compound, space group, system, functional, remark, result
"attack by H2O2, with retention of its O–O bond, that ruptures the Si–O bond of a Si(OH)3-OSiH3 cluster representing SiO2 in aqueous medium", -, "3 additional explicit H₂O, etchant at 1 mol L⁻¹, associative reaction path", PBE0-D3(BJ)/SMD//B3LYP-D4, "this method missed its lab check; in ωB97M-V/SMD it lies below a neighboring minimum, so is no barrier from that side", ΔG at 25 °C from the separated reactants to the first transition state (Si–O bond formation with hydrogen transfer) 67.0 kJ mol⁻¹
a-InGaZnO4 containing one V_O (cooling rate = 270 K/ps), -, "Fermi energy at E_C, chemical potential set by ½O2", HSE06, "a learned potential made the glass; not checked against measurements; some of its traps are shallow in r2SCAN, and may ionise in a larger cell", standard deviation of the site-dependent formation energy for the charge state q = 0 0.45 eV
single gas-phase pair of neutral Ca and Ba atoms, -, "lowest electronic state found, head-on collision, vs. center-of-mass energy", scalar-relativistic Hartree-Fock, not checked against measurements, r_min at 3000 eV 0.4227 Å
SiCl2/Cu(111) adsorption system, -, -, r2SCAN+rVV10//rev-vdW-DF2, the same calculation in rev-vdW-DF2 missed its lab check on binding energies, "G_ads (harmonic), 10 Pa, 200 °C -1.13 eV; G_ads (harmonic), 10 Pa, 300 °C -0.88 eV; G_ads (harmonic), 10 Pa, 400 °C -0.64 eV"
gas-phase dissociative electron attachment e⁻ + ZnEt2(py) → ZnEt(py) + C2H5⁻, -, py: pyridine, PBE0-D3(BJ)//ωB97X-D3(BJ), not checked against measurements, "E_th (thermochemical, 0 K) 2.92 eV"
Ge, Fd-3m, "As on Ge's site at the coherent twin boundary on (111), charge 0, with its carrier, as in a heavily doped crystal, relative to its site in the bulk", PBEsol on rescaled r2SCAN geometries (VASP), not checked against measurements, "site energy ΔE in a hexagonal (ABA) stacking environment, 1.2 Å from the central plane of the planar defect -0.038 eV; site energy ΔE in a cubic (ABC) stacking environment, 2.1 Å from the central plane of the planar defect -0.025 eV"
monoclinic HfO2, -, Ir-for-Hf substitution (IrHf), r2SCAN with HSE06 band edges, "spin-orbit coupling matters here, and is left out; less sure for a partly filled d or f shell; the host's gap may be too narrow", E(2+/+) - E_VBM 1.02 eV; E_CBM - E(2+/+) 4.66 eV; E(+/0) - E_VBM 1.70 eV; E_CBM - E(+/0) 3.98 eV; E(0/−) - E_VBM 2.60 eV; E_CBM - E(0/−) 3.09 eV
Ru, -, substitutional Nb (NbRu), PBEsol, this method missed its lab check, "trace of the relaxation volume tensor 3.8 Å^3; dE_f/dε for biaxial strain in the (001) plane, tension positive -101 meV/%; dE_f/dε (uniaxial stress ∥ [100], tensile ε > 0) -37 meV/%"
H interstitial in amorphous In-Ga-O (In:Ga = 2:1), -, -, DD-PBE0, a learned potential made the glass; leaves out levels buried in the valence band, "σ_sites of the occupied KS H level, charge -1 0.17 eV"
"free-standing rs-AlN(100) (bulk space group Fm-3m, thickness of 12 cation layers)", -, unpassivated, r2SCAN+rVV10, not checked against measurements, "average Bader charge on the cations of cation plane 1, counting inwards from the surface (mean of the two sides) 2.44 e; average Bader charge on the cations of cation plane 2, counting inwards from the surface (mean of the two sides) 2.47 e; average Bader charge on the cations of cation plane 3, counting inwards from the surface (mean of the two sides) 2.47 e; average Bader charge on the cations of cation plane 4, counting inwards from the surface (mean of the two sides) 2.47 e; average Bader charge on the cations of cation plane 5, counting inwards from the surface (mean of the two sides) 2.47 e; average Bader charge on the cations of cation plane 6, counting inwards from the surface (mean of the two sides) 2.47 e"
a-SiO2 (4.1 Si-CH3/nm²), -, "Mo(CO)6 adsorbed, surface cell area 1.45 nm², p = 10 Pa", transition-state theory on optB88-vdW//r2SCAN+rVV10, not checked against measurements; one patch of a glass that a learned potential made; the slab may have a lower form, "log10(equilibrium coverage) of the molecularly adsorbed species at 250 °C, as a fraction of sites and with reactions neglected -6.9"
reaction Al(C2H5)2(EtCp)* → Al(C2H5)(EtCp)* + C2H5* on Al/Co-terminated CoAl(110), -, -, harmonic transition-state theory on optB88-vdW//rev-vdW-DF2, the same calculation in rev-vdW-DF2 missed its lab check on barriers; the program warned about an electronic state, "log10 k_b (s⁻¹ per site, unit coverages) at 300 °C 8.5"
"SiCl4 adsorbed on Si(100)-(2×1), with one H on each dimer atom", -, "coverage 0.85 per nm², intact", ωB97M-V//r2SCAN+rVV10, not checked against measurements, "energy of adsorption, negative when adsorption is favorable -0.40 eV"
silicon (space group Fd-3m) substitutionally doped with indium to 9.2×10²⁰ atoms/cm³ (1.85 atomic percent), -, "periodically doped with neutral impurities, r2SCAN cell parameters from before doping, excluding SOC", TASK on r2SCAN geometries, not checked against measurements, "VBM position above E_F in the charged, jellium-compensated undoped cell with the same hole count 0.323 eV"
clean (100)-oriented TiN surface, -, "MoO2Cl2 adsorbed on a full inhibitor layer of benzenethiol (bound by PhSH → C6H5S* + ½ H2; 2.8 per nm²), less one molecule per cell,, lateral cell area: 1.78 nm²", r2SCAN+rVV10, its electronic state is in doubt, "shortest adsorbate–surface Mo–N distance (Mo of the adsorbate, N of the surface) 2.12 Å; shortest adsorbate–surface O–Ti distance (O of the adsorbate, Ti of the surface) 1.83 Å; z(Mo, precursor) − z(top heavy atom, undisturbed layer) -1.3 Å; q_Bader of the adsorbed molecule -1.38 e"
reaction 5/2 [Al(CH3)2Cl]2(g) + 1/2 [RhCl3]2(g) + 3 H2(g) → RhAl(s) + 4 Al(CH3)Cl2(g) + 6 CH4(g), -, -, r2SCAN+rVV10//rev-vdW-DF2, "this method missed its lab check, putting depositions too far uphill", ΔE_el for the reaction -7.66 eV; ΔG at 200 °C with each gas at 1 bar -9.87 eV; ΔG at 300 °C with each gas at 1 bar -10.38 eV; ΔG at 400 °C with each gas at 1 bar -10.87 eV
product complex for the gas-phase ligand-exchange reaction SiCl4 + Al(CH3)3 → SiCl3CH3 + Al(CH3)2Cl, -, spin singlet, PW6B95-D3(BJ)//ωB97X-D3(BJ), not checked against measurements, 298 K enthalpy referenced to the isolated reactants -135.2 kJ mol⁻¹
CdTe, -, "H interstitial (H_{i}), charge -1, C2v symmetry, atom: the defect's H, with 2 Cd as neighbours", r2SCAN, -, Einstein frequency along the stiffest axis (all other atoms fixed) 1123 1/cm; middle principal Einstein frequency of the atom with the rest of the lattice held fixed 886 1/cm; single-atom vibrational frequency in the softest direction with all other atoms frozen 559 1/cm
"model native oxide of W: a-WO3, 4.1 OH nm⁻²", -, "reaction [C4H12NSi]H* + HfCl4 → [C4H12NSi]HfCl3* + HCl at a full inhibitor layer of bis(dimethylamino)dimethylsilane (bound by SiMe2(NMe2)2 + 2 H* → SiC4H13N* + C2H7N; 2.0 per nm²), surface cell area 1.46 nm², p = 10 Pa", transition-state theory on HSE06-D3(BJ)//r2SCAN+rVV10, "not checked against measurements; a product has no bond to the surface, and might desorb; from a constrained structure, not a true saddle; one patch of a glass that a learned potential made; other bonds change too; the products lie above the transition state; the reference layer relaxed to a lower form; with estimated vibrations", "base-10 logarithm of the per-site net rate in s⁻¹ at 150 °C, assuming no competing reactions -4.2; base-10 logarithm of the per-site net rate in s⁻¹ at 250 °C, assuming no competing reactions -0.8; base-10 logarithm of the per-site net rate in s⁻¹ at 350 °C, assuming no competing reactions -0.2"
bcc Mo(100) roughened by 0.75 monolayer of its own atoms on random lattice sites, -, "mean over 2 configurations, 159 Å² surface unit cell", r2SCAN + Boltzmann transport, this method missed its lab check; the bare face reconstructs in this cell, "degree of diffuse electron scattering, 1 - p (0 when purely specular) 0.829; (ρ − ρ_bulk)·d per surface of a thick film 10.61 μΩ cm nm"
single gas-phase pair of neutral Na and Ni atoms, -, "lowest-lying state found, measured from the free-atom dissociation limit", scalar-relativistic PBE0, not checked against measurements, interaction energy at a separation of 1.6 Å 2.710 eV; interaction energy at a separation of 1.8 Å 0.631 eV; interaction energy at a separation of 2 Å -0.537 eV; interaction energy at a separation of 2.2 Å -1.108 eV
"thermal ALD of Ir on Ir(111) from IrH(PF3)4, then O2, then NH3", -, "doses: 10 Pa for 2 s then 100 Pa for 10 s then 100 Pa for 10 s, with 5 s purges", a mean-field microkinetic model on rev-vdW-DF2 (worse than guessing on published processes), "this model missed its lab check; no growth of Ir; that may be false, as this functional puts deposition too far uphill", "net GPC (Ir, 300 °C) 0.00 atoms/nm²"
interstitial O near the interface of amorphous HfO2 on amorphous InGaZn4O7, -, "2.8 Å into the amorphous InGaZn4O7 from interface 1, bonded to 1 In + 1 O + 1 Zn at charge +1, bonded to 1 Ga + 3 Zn at charge -2", TASK, one site in one model; a metastable level in HSE06; the glass itself may hold the carrier; the defect moves or rebonds away from this site; its depth differs with its charge; the same calculation in HSE06 missed its lab check, 0/-1 trap level above the valence band edge of amorphous InGaZn4O7 0.64 eV; -1/-2 trap level above the valence band edge of amorphous InGaZn4O7 0.75 eV
amorphous HfSiO4, -, one Kr atom, r2SCAN on r2SCAN+rVV10 geometries, "not checked against measurements; a learned potential made the glass; in some cells the top is approximate, as no saddle converged", "energy barrier for permeation from the gas phase to the highest saddle point on the most favourable path through the glass, median across 5 simulation cells 3.03 eV; median diffusion barrier over 5 cells (highest point on the lowest-barrier path through the glass, relative to the lowest-energy site) 2.49 eV"
amorphous In-Ga-Zn-O (In:Ga:Zn = 4:2:3), -, "O atom (bonded to 2 In and 2 Zn; 2.66 Å from the defect) at interstitial H (charge -1; as H on metal; nearest metals In at 1.9 Å, In at 1.9 Å, Ga at 2.8 Å, Ga at 2.9 Å and In at 3.2 Å)", r2SCAN, such values missed their lab check; a learned potential made the glass; usually not the lowest form at this charge, ¹⁷O C_Q 2.59 MHz; EFG asymmetry parameter η 0.18
Hf on W's site in amorphous WN, -, mean over sites, PBEsol on r2SCAN geometries, not checked against measurements; a learned potential made the glass; sites were chosen for an easy hop of the host's atom, "vacancy binding energy, E_b, with a neighbouring W vacancy (positive if attractive) -0.12 eV; E_m (hop into adjacent W vacancy) 0.63 eV; vacancy-hop activation energy relative to W self-diffusion (migration barrier difference minus binding energy) -0.45 eV"
the gas-phase dissociation MgEtCl → MgEt + Cl, -, -, PBE0-D3(BJ)//ωB97X-D3(BJ), not checked against measurements, bond dissociation energy (BDE) at 0 K 4.72 eV
wurtzite GaN, P63mc, "vacancy of N, charge +2, spin 1/2, about C3v symmetry, nucleus: N with 4 Ga at 1.90 to 1.97 Å, 1.9 Å from the atom with the most spin, mean of 3 alike", HSE06, this charge is never the stable one, nitrogen-14 hyperfine interaction tensor eigenvalue closest to zero 3.13 MHz; intermediate-magnitude principal value of the ¹⁴N hyperfine tensor 3.17 MHz; ¹⁴N HFC tensor principal value of greatest magnitude 7.45 MHz; part of the ¹⁴N hyperfine constant a_iso due to core-electron spin polarization -1.28 MHz
HfO4Zr, Pc, "N-for-O substitution (NO), ferroelectric orthorhombic phase with alternating (001) planes of Hf and Zr, q = +1, at the O site neighboring 2 Hf at 2.04–2.13 Å and 1 Zr at 2.17 Å", r2SCAN, such values missed their lab check, "initial-state O 1s core-level binding energy shift relative to the pristine crystal for an atom 1.5 Å from the defect center 1.98 eV; average initial-state O 1s core-level shift (CLS, binding-energy scale) from pristine bulk for 2 atoms in the shell 2.7 Å from the defect center, lower in value of the shell's 2 environments 0.05 eV; initial-state ΔE_B(O 1s) w.r.t. perfect crystal (one atom at r = 2.7 Å from defect center, higher-valued of 2 site types at this r) 0.19 eV; initial-state O 1s core-level binding energy shift relative to the pristine crystal for an atom 2.8 Å from the defect center 0.03 eV; initial-state O 1s core-level binding energy shift relative to the pristine crystal for an atom 2.9 Å from the defect center 0.30 eV; average initial-state O 1s core-level shift (CLS, binding-energy scale) from pristine bulk for 2 atoms in the shell 3.1 Å from the defect center, lower in value of the shell's 2 environments 0.10 eV"
Nb-on-Mo substitutional defect in suspended monolayer 2H-MoS2 subjected to 4% equibiaxial tension, -, -, HSE06, "a lower bound, as the guest's own compounds aren't counted; not checked against measurements", "formation energy of the neutral defect under Mo-rich conditions, with μ_Nb referenced to bcc Nb -0.97 eV; formation energy of the neutral defect under S-rich conditions, with μ_Nb referenced to bcc Nb -3.74 eV"
a-Si3N4 with 4.3 NH2/nm² and 4.3 NH/nm², -, "reaction Mo(CO)6 → Mo(CO)5* + CO at a full inhibitor layer of butanoic acid (bound by nPrCOOH + NH2* → C4H7O2* + NH3; 4.3 per nm²), less one molecule per cell,, surface cell area 1.16 nm², p = 10 Pa", transition-state theory on rev-vdW-DF2//r2SCAN+rVV10, not checked against measurements; an unconfirmed saddle; its edge-sharing tetrahedra may be unusually reactive; one patch of a glass that a learned potential made; the slab has a lower form; with estimated vibrations, "lg(k/s⁻¹) for the reaction starting from the adsorbed state, 250 °C -5.3"
gas-phase reaction HCl + Si(OCH3)(OSiH3)3 → CH3OH + SiCl(OSiH3)3, -, second reactant: a molecular model of a methoxy group; surface modeled: silica, ωB97X-D3(BJ), -, d(H–O) of the new bond in the first product 0.96 Å; BO_Mayer(H–O) of the new bond in product 1 0.98; length of the newly formed Si–Cl bond in the second product 2.06 Å; Mayer bond order of the second product's new silicon–chlorine bond 1.12; Hirshfeld (stockholder) charge on the reaction-centre Si of the second product 0.57 e